Calculated properties

With PBE, we obtain for SiC (space group #187) (remark: doubtful: it includes the strain energy of another functional's geometry) an energy per atom referenced to the R3m structure of 1309 meV per atom.